First-principles data

r²SCAN run on anosovite-type Ta3N5, uniaxial [001] strain of +3%, laterally clamped finished: calculated smallest direct gap = 1.808 eV
HSE12s run on RuK2H6 in P-3m1, #164 finished: calculated smallest direct gap = 1.438 eV, 50th-percentile optical transition energy = 6.489 eV